First-principles data

Cd2Ge2AsP3 (C2), gap: HSE06, wavelength: 589, thickness: 500
functional: r2SCAN with independent particles and HSE06's gap
spread in the absorption edge across light polarizations: 0.25 eV
absorption coefficient at 589 nm: 5.02 per μm
photovoltaic efficiency limit for an absorber thickness of 500 nm: 27.7 %
IPA optical dielectric constant: 10.67

CdBeS2 (Pna21), gap: HSE06, wavelength: 589, thickness: 500
functional: r2SCAN with independent particles and HSE06's gap
spread in the absorption edge across light polarizations: 0.10 eV
absorption coefficient at 589 nm: 0.00 per μm
photovoltaic efficiency limit for an absorber thickness of 500 nm: 0.7 %
IPA optical dielectric constant: 5.24
Abbe number Vd: 19.9

β-GaS (P63/mmc), gap: HSE06, wavelength: 589, thickness: 500
functional: r2SCAN+rVV10 with independent particles and HSE06's gap
spread in the absorption edge across light polarizations: 0.87 eV
absorption coefficient at 589 nm: 0.00 per μm
photovoltaic efficiency limit for an absorber thickness of 500 nm: 4.9 %
IPA optical dielectric constant: 6.21
experimental value: electronic permittivity = 5.3 (hexagonal, along c)

Pr3Re2O9 (P-1), gap: HSE06, wavelength: 589, thickness: 500
functional: r2SCAN with independent particles and HSE06's gap
spread in the absorption edge across light polarizations: 0.12 eV
absorption coefficient at 589 nm: 2.42 per μm
photovoltaic efficiency limit for an absorber thickness of 500 nm: 27.1 %
IPA optical dielectric constant: 6.23